Simulation summary

Al2Pt4La3 in C2/m, No. 12 by DFT (r2SCAN) => resistivity times mean free path along worst axis 24.4 ×10⁻¹⁶ Ω m²